Simulation summary

Within DFT-r2SCAN, a neutral vacant Nb site in LaNb₂Al₄ intermetallic in I4/mmm (28-atom supercell, referenced to the pure elements) is found to have a formation energy of 2.40 eV.